Task: estimate the rev-vdW-DF2 result for Al(CH3)3 adsorbed on Al-terminated θ-CuAl2(001) precovered with 1.6 hfac per nm² (1.83 nm² cell, hfac: hexafluoroacetylacetonate) (remark: the surface itself rearranges).
Answer: shortest bond between an Al atom of the adsorbate and an Al atom of the surface 2.71 Å, shortest interfacial C–Al bond, adsorbate C to surface Al 2.20 Å and maximum Al-C bond length within the adsorbate 2.18 Å